First-principles data

r2SCAN with HSE06 band edges run on CuNb3O8 in P2_1/c, #14, Cu on the Nb site (Cu_Nb), site 4e, (x, y, z) = (0.25, 0.75, 0.42), μ limit with the lowest defect E_form (remark: further charges may be stable) finished: formation energy for EF in the middle of the band gap = -0.66 eV
DFT (r2SCAN) run on BaFeCm2S5 in I4cm finished: crystal binding energy relative to isolated atoms = 5.17 eV/atom, ρ = 6.88 g/cc, net magnetisation = 10 μB per formula unit
r2SCAN with HSE06 band edges run on Rb4ThMo4O16 in C2/c, #15, Ho-on-Th substitution (Ho_Th), in the growth regime where the defect forms most readily finished: formation energy for EF in the middle of the band gap = 0.57 eV
r2SCAN+rVV10 run on Sr2Si (100) on SiO2 (001) (I-42d) finished: work per unit area to separate the interface into two free surfaces = 1.78 J m⁻², interface dipole potential = -0.79 eV